Within r2SCAN + T-matrix and Boltzmann transport, a substitutional zirconium impurity at the aluminum site in aluminum antimonide (charge +1, no free-carrier scattering, 1e20 defects/cm³) (remark: this method missed its lab check on dopants that give free carriers; the defect's scattering is probably a little low) is found to have a κ_L at 200 K of 29.2 W m-1 K-1, a κ_L at 400 K of 18.1 W m-1 K-1 and a κ_L at 600 K of 13.2 W m-1 K-1. A selenium–silicon defect pair (Se(As)–Si(As)) in gallium arsenide (charge 0, Cs symmetry, local vibrational mode: the 2nd highest of 3) was studied in DFT (r2SCAN), where its fraction of the mode's kinetic energy localized on the defect's Si atom equals 0.79, its mode KE fraction on one Ga at 2.37 Å from defect Si (higher of 2 values) equals 0.10, its lesser of the fractional contributions to the mode kinetic energy from the 2 Ga neighbours 2.37 Å away from the Si of the defect equals 0.10 and its tilt of the defect Si atom's oscillation direction away from ⟨110⟩ equals 1 deg. A silicon–vacancy defect pair (Si(In)–V(In)) in indium phosphide (charge -2, atom: Si with 4 P at 2.23 to 2.31 Å, part of the defect) was studied in r2SCAN ΔSCF (remark: such values missed their lab check; one k-point can split like atoms by about 0.3 eV; the frozen core may make Si's shifts 10 to 20% too large), where its Si 2p core-level binding energy shift relative to substitutional Si on the In site in charge state +1 equals -0.93 eV, its Si 2p initial-state CLS vs. Si_In (q = +1) equals -0.94 eV and its final-state relaxation contribution to the Si 2p BE shift (reference: Si on the In sublattice at charge +1) equals 0.01 eV. N on O's site next to N on O's site in rutile GeO2 (P42/mnm) (charge +1, spin 1/2, about C1 symmetry, nucleus: N with 1 N at 1.44 Å and 3 Ge at 1.92 to 2.08 Å, part of the defect, 1.44 Å from the atom with the most spin) was studied in r2SCAN on HSE06 geometries (remark: this charge is never the stable one), where its e²Qq/h (¹⁴N) equals 4.54 MHz and its N↑ − N↓ in the atom's Voronoi cell equals 0.104 electrons. Within RPBE ΔSCF on r2SCAN+rVV10 geometries, a surface Ni atom (bonded to 4 Si, and to Ti of the adsorbate; 0.1 Å below the adsorbate-free surface's top heavy atom) beside intact adsorbed Ti(OMe)4 on pristine (010) facet of Pnma NiSi (smallest lattice constant b) (coverage 0.89 per nm²) (remark: its lab check passed, but had no case like this; the thin slab distorts; the surface is metastable, as it has a lower form; partly dissociated, with a bond stretched by over 18%) is found to have a Ni 2p3/2 binding energy shift relative to the substrate peak of -0.25 eV. Within PBEsol on HSE06 geometries, a gallium–magnesium defect pair (Ga(Al)–Mg(Al)) in alpha-alumina (R-3c, rhombohedral) (charge +1, spin 1, about C1 symmetry, nucleus: Ga with 6 O at 1.90 to 2.06 Å, part of the defect, 4.86 Å from the atom with the most spin) is found to have an e²qQ/h for ⁶⁹Ga of 9.13 MHz and a N↑ − N↓ in the atom's Voronoi cell of 0.002 electrons. A C atom (in C5HF6O2; bonded to 3 F and C; C-F 1.33 to 1.37 Å, C-C 1.54 Å) of reacted hexafluoroacetylacetone (enol) (split into C5HF6O2 (on In) and H (on O)) on hydroxylated (111)-oriented slab of bixbyite In2O3 with 3.4 bridged OH groups per nm² (coverage 0.56 per nm²) was studied in r2SCAN ΔSCF on r2SCAN+rVV10 geometries (remark: not checked against measurements; other products may be lower; less sure, as electrons probably drifted into a level that the hole pulls down), where its C 1s binding energy shift relative to gas-phase Hhfac (C bonded to 3 F and C, at 1.32, 1.34, 1.35 and 1.54 Å from its heavy neighbors) equals -1.73 eV and its final-state (screening) part of the C 1s shift (relative to C bonded to 3 F and C in gaseous Hhfac, 1.32, 1.34, 1.35 and 1.54 Å from its heavy neighbours) equals -1.27 eV. Within DFT (r2SCAN), an O atom (bonded to 3 In and 1 Zn; 1.63 Å from the defect) at an O vacancy holding two H (charge 0; as two H on metals; the missing O was bonded to 3 In; nearest metals In at 1.8 Å, In at 2.3 Å, In at 2.4 Å, In at 3.1 Å and In at 3.3 Å) in amorphous In-Zn oxide (In:Zn = 5:1) (remark: such values missed their lab check; a learned potential made the glass) is found to have a ¹⁷O C_Q of -2.32 MHz and an EFG tensor asymmetry of 0.64. Within r2SCAN on HSE06 geometries, a scandium–zirconium defect pair (Sc(Hf)–Zr(Hf)) in o-hafnium oxide (Pca2_1, orthorhombic) (charge 0, spin 1/2, about C1 symmetry, nucleus: Zr with 7 O at 2.02 to 2.29 Å, part of the defect, 3.73 Å from the atom with the most spin) (remark: the electron may be partly the host's own; the isotropic part lacks core polarization; in a test radical the isotropic part was over 25% off the all-electron value) is found to have a b(⁹¹Zr) (axial hf coupling, A∥ = a + 2b) of -0.11 MHz. Within DFT (r2SCAN), an O atom (bonded to 3 Ga; 3.14 Å from the defect) at interstitial H (charge +1; as a hydroxyl; nearest metals Ga at 2.3 Å, Ga at 2.4 Å, Ga at 2.7 Å, Ga at 2.7 Å and Ga at 3.0 Å) in amorphous form of Ga2O3 (remark: such values missed their lab check; a learned potential made the glass) is found to have a ¹⁷O C_Q of 4.93 MHz and an EFG tensor asymmetry of 0.75. Within HSE06 ΔSCF on r2SCAN+rVV10 geometries, an F atom (in C5HF6O2, which has no bond to the surface; bonded to C; one of 6 alike) of reacted hexafluoroacetylacetone (enol) (split into C5HF6O2 (with no bond to the surface) and H (on N)) on NH2- and NH-covered beta-phase Si3N4(0001) (6.0 and 6.0 per nm², respectively) (coverage 0.67 per nm²) (remark: not checked against measurements; other products may be lower) is found to have a core-level F 1s binding-energy shift relative to F bonded to C in gaseous Hhfac, a mean over 6 such atoms of -2.49 eV. Within LAK with a full core hole on r2SCAN geometries, an O atom (neighbours Zn at 2.00 Å (which has 4 O), In at 2.05 Å (5 O), In at 2.13 Å (6 O), Zn at 2.18 Å (5 O)) in amorphous In-Ga-Zn oxide (In:Ga:Zn = 2:1:3) (defect-free, quenched sample 6, 1 eV broadening, energy scale calibrated to ZnO's measured peak) (remark: such values missed their lab check; a learned potential made the glass) is found to have an O K-edge XANES onset energy at σ = 0.25 Mb of 532.00 eV, an intensity-weighted mean energy of the O K-edge absorption (528–548 eV) of 538.25 eV, an O K-edge XANES peak energy (peak 1 of 2) of 534.2 eV and an O K-edge photoabsorption peak location (no. 2 of 2) of 538.3 eV. the reaction CH3OH* → CH2OH* + H* on Mo(321) precovered with 2.4 (Cp) per nm² (1.67 nm² cell) was studied in harmonic transition-state theory on r2SCAN+rVV10//rev-vdW-DF2 (remark: the same calculation in rev-vdW-DF2 missed its lab check on clean surfaces' barriers; the layer has a lower arrangement that the search missed; any barrier to entering the layer is left out), where its log10 of the reactive uptake coefficient at 300 °C, excluding site blocking by the layer equals -3.6. Within hybrid DFT (HSE06), Sc on La's site in hexagonal La2O3 (P-3m1) (net spin 0 μB at charge 0 and 1 μB at charge -1) (remark: the host itself traps this carrier about as well) is found to have an acceptor ionization energy (0/-1) of 4.88 eV and a (0/-1) CTL below the CBM of 0.36 eV. Within rev-vdW-DF2//r2SCAN+rVV10, the reaction I(g) → I(surface) on germanium (100) surface, initially bare with p(2×2) buckled dimers, with 3.1 × 10¹⁴ I atoms/cm² adsorbed (1.28 nm² cell) (remark: r2SCAN+rVV10 missed its lab check on metals) is found to have an average ΔE of reaction over the coverage range from zero to the present coverage of -2.59 eV. (N2)_i in amorphous In–Ga–Zn–O (In:Ga:Zn = 3:1:2) (at a site beside a void where it rests at charge 0 as an N2 molecule, with N bonded to no metal, and N bonded to no metal, Fermi level at the conduction band minimum, against N2 gas) was studied in HISS (remark: a learned potential made the glass; not checked against measurements; without dispersion; one site in one model), where its energy required to form the defect in charge state 0 equals 0.16 eV. Ru(CO)5 on the CH3-modified RuAl(100) slab (aluminum termination, initial CH3 surface density 6.2 per nm²) (1.61 nm² cell) was studied in rev-vdW-DF2, where its q_Bader(ads) equals -3.28 e, its ΔΦ_ads equals 0.15 eV and its top harmonic vibrational frequency of the adsorbed species equals 2055 cm-1. Within r2SCAN on r2SCAN+rVV10 geometries, a free-standing (001) film of 6 cation layers cut from antipolar orthorhombic (Pbca) Hf0.5Zr0.5O2 (indexed on a 10.0 × 5.2 × 5.1 Å cell, Hf and Zr in alternate planes, with 2 × (O replaced by NH) on each face per 53 Å² cell) (remark: not checked against measurements; the bare film is only metastable) is found to have a total-energy change per substitution of NH for O on the bare film, with uptake of NH3 and release of H2O (negative when energetically favoured) of 1.140 eV. Within r2SCAN ΔSCF, a substitutional scandium impurity at the gallium site in gallium phosphide (charge 0, atom: P with 3 Ga at 2.35 Å and 1 Sc at 2.51 Å, 2.5 Å from the defect) (remark: such values missed their lab check, which had only other elements; one k-point can split like atoms by about 0.3 eV) is found to have a P 2p BE shift vs. pristine crystal of -0.41 eV, an initial-state term of ΔE_B(P 2p) (defective minus perfect crystal) of -0.49 eV and a core-hole screening component of the phosphorus 2p XPS chemical shift vs. the defect-free crystal of 0.08 eV. An O atom (neighbours Ga at 1.89 Å (which has 4 O), Zn at 1.91 Å (3 O), Zn at 2.08 Å (4 O), Zn at 2.11 Å (4 O); 2.95 Å from the defect) at an O vacancy holding one H (charge +1; as H on metal; the missing O was bonded to 1 Ga and 2 Zn; nearest metals Ga at 1.8 Å, Zn at 1.9 Å, Zn at 2.6 Å, Zn at 3.4 Å and Ga at 3.4 Å) in amorphous gallium zinc oxide with an atomic Ga:Zn ratio of 1:2 was studied in r2SCAN ΔSCF (remark: not checked against measurements; a learned potential made the glass; without the cell's charged background, about 0.2 eV higher per unit of positive charge), where its XPS chemical shift ΔE_b of the O 1s level relative to its mean in the defect-free film equals 0.67 eV. A substitutional iron impurity at the hafnium site in zircon-type hafnium silicate (charge -1, spin 5/2, about D2d symmetry, nucleus: O with 1 Si at 1.61 Å, 1 Hf at 2.06 Å and 1 Fe at 2.32 Å, 2.32 Å from the atom with the most spin, mean of 4 alike) was studied in hybrid DFT (HSE06), where its p-orbital spin population in the atom's PAW sphere equals 0.052 electrons. Within PBEsol on HSE06 geometries, a Si dangling bond (backed by three Si) with added F (charge 0; 0.1 Å into the amorphous HfO2 from the interface; nearest its centre are F at 0.8 Å, Si at 0.8 Å and Si at 2.7 Å) in a stack of HfO2/Si(001) interface (remark: atoms' shifts narrowly missed their lab check; one small model of the interface) is found to have a defect-induced Hf 4f core-level binding-energy shift without final-state effects, for an individual atom 3.7 Å from the defect centre of 0.03 eV, a defect-induced O 1s core-level binding-energy shift without final-state effects, for an individual atom 3.7 Å from the defect centre of -0.01 eV, a defect-induced Si 2p core-level binding-energy shift without final-state effects, for an individual atom 3.8 Å from the defect centre of 0.04 eV, a defect-induced Si 2p BE shift without final-state effects (mean of 2 atoms 4.0 Å from the defect center) of 0.03 eV, a defect-induced Si 2p core-level binding-energy shift without final-state effects, for an individual atom 4.1 Å from the defect centre of 0.07 eV and a defect-induced O 1s core-level binding-energy shift without final-state effects, for an individual atom 4.1 Å from the defect centre of -0.02 eV. Within PW6B95-D3(BJ)//ωB97X-D3(BJ), the gas-phase protolysis Hf(CH3O)3(NH2) + NH3 → Hf(CH3O)2(NH2)2 + CH3OH (remark: the same calculation in ωB97M-V missed its lab check on activation energies; the saddle lies below the separated products) is found to have a H(TS) − H(separated reactants) at 298 K on the singlet (S = 0) surface of 31.3 kJ mol⁻¹. the gas-phase reaction MoCl5 + SiH3OH → Mo(OSiH3)Cl4 + HCl (second reactant: a molecular model of a lone silanol, in its smallest model; surface modeled: silica) was studied in r2SCAN-D4//ωB97X-D3(BJ) (remark: not checked against measurements), where its enthalpy change from reactants to products at 298 K equals -31.7 kJ mol⁻¹. The band of the antisymmetric C-H stretch of CH3 bonded to N (10 modes per cell) at the reacting site after the step Ti(NMe2)4 → Ti(NMe2)3* + NMe2* on clean Ru(0001) (1.0 nm² cell) was studied in DFT (PBEsol) (remark: the product may have lower forms), where its mean length of the bonds involved in the stretch equals 1.111 Å. An O atom (bonded to 1 In and 2 Ga; 3.33 Å from the defect) at an O vacancy (charge 0; the missing O was bonded to 2 In and 1 Ga; nearest metals Ga at 1.6 Å, In at 2.0 Å, In at 2.3 Å, In at 3.6 Å and In at 3.7 Å) in amorphous indium gallium oxide with an atomic In:Ga ratio of 1:1 was studied in DFT (r2SCAN) (remark: not checked against measurements; a learned potential made the glass; with the core hole its sign may differ), where its O 1s binding energy shift without final-state effects, relative to the O average in the defect-free film equals -0.04 eV and its initial-state O 1s core-level shift (CLS) from the same atom's binding energy in the pristine structure equals 0.01 eV. A Ga atom (with a share of the trapped electrons; neighbours O at 1.90, 1.92 and 1.97 Å; nearest metal Ga at 2.52 Å; 4.04 Å from the defect) at interstitial H (charge -1; as a hydroxyl; nearest metals Zn at 2.3 Å, Ga at 2.5 Å, Ga at 3.1 Å, Zn at 3.4 Å and Ga at 3.4 Å) in amorphous gallium zinc oxide with an atomic Ga:Zn ratio of 2:1 was studied in HSE06 ΔSCF on r2SCAN geometries (remark: not checked against measurements; a learned potential made the glass; metals trap two of the electrons; without the cell's charged background, about 0.2 eV higher per unit of positive charge), where its XPS chemical shift ΔE_b of the Ga 2p level relative to its mean in the defect-free film equals -0.53 eV. A niobium–vacancy defect pair (Nb(Zr)–V(O)) in baddeleyite (zirconia) (charge -2, spin 1/2, on the O site with 4 Zr at a mean 2.21 Å, about C1 symmetry, nucleus: Zr with 6 O at 2.11 to 2.24 Å, 3.12 Å from the atom with the most spin) was studied in PBEsol on HSE06 geometries (remark: not checked against measurements), where its quadrupole interaction constant eQV_zz/h for zirconium-91 equals -43.1 MHz. Within RPBE, Mn at the coincidence interface of Ru(0001) with O-terminated α-quartz SiO2(0001) (one solute atom per 0.82 nm², matched at 13:4 surface cells, rotated by 13.9°, SiO2 strained by -0.9% and -0.9%) (remark: not checked against measurements; an idealized interface, with no sites tried inside the SiO2) is found to have a min E_seg vs. substitutional solute in bulk Ru (E_seg < 0: segregation favored) of -1.02 eV. Within r2SCAN on r2SCAN+rVV10 geometries, the reaction Ge-Se + HF → Ge-F + H-Se of one molecule with one Ge-Se bond in amorphous GeSe2 network (at one 2.56 Å bond picked for a low transition state, with the attacked Ge bonded to 2 Se, and the leaving Se to 2 Ge at an angle of 111° to the bond) (remark: barely checked against measurements; a learned potential made the glass; other bonds change too; probably about 0.2 eV too low, to judge by coupled cluster on molecules) is found to have an E_TS (vs. free gas + empty glass) of 0.49 eV and a ΔE‡ relative to the molecule's lowest minimum beside the bond of 0.50 eV. the aqueous cleavage of the Ga-As bond of GaCl2(H2O)-AsH2 (a cluster model of GaAs) by HBr (3 further explicit waters, etchant at 1 mol/L, its parts already together, an alternative to the lowest path found, a path on which the metal first binds the new group) was studied in LC-ωPBE-D3(BJ)/SMD//B3LYP-D4 (remark: this method missed its lab check; the metal has fewer neighbors than in many solids, so may react far more easily than its film; the metal may hold too few waters; ωB97M-V's barriers on metals are below measured ones), where its Gibbs free energy barrier at 25 °C (largest rise from the reactants or any preceding minimum) equals 29.8 kJ mol⁻¹. Within DFT (r2SCAN), one O atom captured by the Mo monovacancy in molybdenum phosphide (P-6m2, hexagonal) (O next to 2 Mo and 4 P, including the vacancy's formation, O taken from H2O with release of H2, removed Mo referred to the pure element) (remark: not checked against measurements) is found to have a heat of solution without zero-point correction of 4.13 eV and an E_sol (with ZPE) of 3.90 eV.